HSE06 gives Pb3Cd2S3Te2 (space group R3m) (+3% uniaxial strain along [1-100], other dimensions held) an average nearest-neighbor distance of 2.871 angstrom, a minimum first-shell distance around Te of 2.939 angstrom and a longest center-to-vertex distance in the Te coordination polyhedron of 3.344 angstrom.
GGA-PBEsol gives V$_2$FeCo$_3$ intermetallic (space group C2, monoclinic) (+4.5% biaxial strain in the (001) plane, other dimensions held) an average nearest-neighbor distance of 2.472 angstrom, a minimum first-shell distance around Co of 2.450 angstrom and a longest center-to-vertex distance in the Co coordination polyhedron of 2.742 angstrom.
r²SCAN predicts that the silver cadmium gallium selenide AgCd$_2$GaSe$_4$ (space group Cm, monoclinic) (+2% biaxial strain in the (010) plane, other dimensions held) has an average nearest-neighbor distance of 2.537 angstrom, a minimum first-shell distance around Ga of 2.396 angstrom and a longest center-to-vertex distance in the Ga coordination polyhedron of 2.565 angstrom.
r2SCAN+D3(BJ) predicts that the titanium tin niobium selenide TiSn$_2$NbSe$_8$ (space group P3m1, trigonal) (on the lattice of TiSn2NbS8) has an average nearest-neighbor distance of 2.592 angstrom and a ⟨d⟩ from the Se site to its 3 NNs of 2.592 angstrom.
r²SCAN gives the palladium indium tin antimonide Pd$_4$In$_3$Sn$_2$Sb (space group P3m1, trigonal) (on the lattice of Au4In3Sn2Sb) an average nearest-neighbor distance of 2.831 angstrom and a ⟨d⟩ from the Pd site to its 8 NNs of 2.879 angstrom.
rev-vdW-DF2 predicts that the nickel rhenium oxide NiRe$_2$O$_8$ (space group P-3, trigonal) (spins up-up-down) has an average nearest-neighbor distance of 1.772 angstrom.
r²SCAN gives PoSe$_3$ (space group Im-3m, cubic) (+2.25% biaxial strain in the (001) plane, other dimensions held) an average nearest-neighbor distance of 2.960 angstrom, a minimum first-shell distance around Se of 2.960 angstrom and a longest center-to-vertex distance in the Se coordination polyhedron of 3.027 angstrom.
GGA-PBEsol predicts that TaCo2 (space group Fd-3m) (-4.5% uniaxial strain along [111], other dimensions held) has an average nearest-neighbor distance of 2.402 angstrom, a minimum first-shell distance around Co of 2.279 angstrom and a longest center-to-vertex distance in the Co coordination polyhedron of 2.349 angstrom.
GGA-PBEsol gives Na2FeSnS4 (space group Fmm2) (on the lattice of Ag2FeSnS4) an average nearest-neighbor distance of 2.321 angstrom and a ⟨d⟩ from the Na site to its 4 NNs of 2.543 angstrom.
GGA-PBEsol gives TaFe$_6$Cd intermetallic (space group P4/mmm, tetragonal) (on the lattice of TaFe6Ga) an average nearest-neighbor distance of 2.510 angstrom and a ⟨d⟩ from the Cd site to its 12 NNs of 2.562 angstrom.
GGA-PBEsol predicts that MgZnTe$_2$O$_8$ (space group P2, monoclinic) (on the lattice of MgZnW2O8) has an average nearest-neighbor distance of 1.923 angstrom and a ⟨d⟩ from the Te site to its 6 NNs of 1.958 angstrom.
r²SCAN gives the strontium nickel copper silicide SrNiCuSi (space group P6$_3$mc, hexagonal) (+1.6% uniaxial strain along [11-20], other dimensions held) an average nearest-neighbor distance of 2.521 angstrom, a minimum first-shell distance around Cu of 2.392 angstrom and a longest center-to-vertex distance in the Cu coordination polyhedron of 2.469 angstrom.